Simulation summary

crystal & symmetry & system & theory & result \\
\hline
Pt10PbSnSi2 (platinum lead tin silicide) & #47 & - & DFT-PBE & density of states within about 0.4 eV of the Fermi level 0.217 states/eV per atom \\
NbSeI2 & - & sheet, -1.2% biaxial strain in its plane & DFT-PBEsol & computed band gap 0.54 eV \\